Simulation summary

Q: What does PBE+D3(BJ) give for AlB7N6P2 (Pm) (at 0.5 GPa)?
A: The cell volume per atom is 11.5 Å^3/atom.

Q: What does PBE+U give for BiCrO3 (R32) (-3% uniaxial strain along [0001])?
A: The magnetic moment per atom is 0.60 μ_B/atom.
In the lab, unstrained BiCrO3 (C2/c) shows a saturation moment per atom of 0.01 μB (in a saturating field, approximate weak net moment of antiferromagnet, below 120 K).

Task: estimate the PBE+U result for maricite-type AgMnO4V.
Answer: cell volume per atom 13.1 Å^3/atom

Q: What does Stillinger-Weber (force field) give for Cd4SSe2Te (P3m1) (remark: without LO-TO splitting)?
A: The highest Γ-point phonon frequency is 352 cm^-1.

Q: What does DFT-LDA give for MoNb (Cmm2)?
A: The cell volume per atom is 16.0 Å^3/atom.

Task: estimate the PET-OMat-S (machine-learned potential) result for CdVO2Se (P4/mmm).
Answer: elastic stiffness coefficient c44 20.71 GPa, Poisson's ratio (Voigt–Reuss–Hill average) 0.290, longitudinal wave speed cL in a polycrystal 5.312 km/s, transverse elastic wave velocity in the polycrystal 2.887 km/s and elastic Debye temperature θD 382.8 K

Task: estimate the DFT-LDA result for a sheet of ZrSnTe4 (+2.4% uniaxial strain along a shortest lattice vector).
Answer: unit cell dimension a 3.974 Å, b lattice parameter 7.047 Å, average nearest-neighbour interatomic distance 2.879 Å, thickness d from the bottommost to the topmost atom 3.519 Å, shortest Zr nearest-neighbour distance 2.864 Å and distance from zirconium to the furthest atom in its first coordination sphere 2.874 Å

Task: estimate the DFT (PBE) result for ordered Ge0.25Si0.75O2 (Cmmm).
Answer: theoretical band gap 3.90 eV

Q: What does DFT (PBEsol) give for hexagonal close-packed elemental tantalum?
A: The DOS within ~0.2 eV of EF is 1.232 states/eV per atom and the ⟨vF⟩ is 5.043 10⁵ m/s.

Task: estimate the DFT (PBEsol) result for a sheet of SnGeSe2 (+3.2% uniaxial strain in its plane, at right angles to a shortest lattice vector) (remark: doubtful).
Answer: CBM depth below vacuum 3.51 eV

Task: estimate the PBE+D3(BJ) result for gallium monoarsenide (P63/mmc).
Answer: DOS within ~0.2 eV of EF 0.417 states/eV per atom, ⟨vF⟩ 8.799 10⁵ m/s and energy relative to zinc blende 268.4 meV per atom

Q: What does optB86b-vdW give for N7Ti4Zr3 (C2/m)?
A: The DOS within ~0.4 eV of EF is 0.407 states/eV per atom.

Task: estimate the DFT-LDA result for HgZn5S6 (Pm) (on the lattice of HgZn5Se6).
Answer: electron effective mass 0.10 mₑ

Q: What does GFN1-xTB (tight binding) give for Pb3Se2Te (C2/c)?
A: The cell volume per atom is 27.2 Å^3/atom.

Q: What does r2SCAN meta-GGA give for MgYGaSnN4 (Pm)?
A: The harmonic mean of the directional hole effective masses is 2.380 mₑ, the VRH shear modulus G is 48.59 GPa and the Young's modulus (Voigt–Reuss–Hill average) is 130.0 GPa.

Q: What does PBE+D3(BJ) give for BiVSe2Te2 (P2/m)?
A: The Bi-site bond length averaged over the 6 nearest neighbours is 2.939 Å.

Q: What does DFT (PBEsol) give for CsLaTe2 (R-3m)?
A: The lowest ω_opt(Γ) (< 0 if imaginary) is 51.43 cm^-1.

Task: estimate the DFT (PBE) result for AgCl8CuY2 (P-4).
Answer: cell volume per atom 29.0 Å^3/atom

Task: estimate the r2SCAN+D3(BJ) result for S4SnTa (P-3m1).
Answer: E_f -0.72 eV/atom

Q: What does rev-vdW-DF2 give for MoSe4Sn3Te4 (P3m1)?
A: The E_f is -0.10 eV/atom.

Task: estimate the MACE-MPA-0 (machine-learned potential) result for AsGaInSb (P3m1) (-2.4% (0001) biaxial strain).
Answer: cell volume per atom 29.1 Å^3/atom

Q: What does DFT (PBEsol) give for ordered In0.5Ga0.5As (P3m1) (+1.5% (11-20) biaxial strain)?
A: The strain component in the direction normal to (11-20) is -1.008 %.

Task: estimate the DFT (PBEsol) result for InGaP2 (P3m1) (+2.4% biaxial strain in the (0001) plane, other dimensions held).
Answer: strain energy 13.14 meV per atom and mean biaxial stress (tension positive) 3.765 GPa

Q: What does PET-MAD-S 1.6+D3(BJ) (machine-learned potential) give for tungsten(IV) sulfide (P63/mmc) (+3% [11-20] uniaxial strain)?
A: The strain energy is 11.68 meV per atom and the uniaxial stress σ (positive in tension) is 6.795 GPa.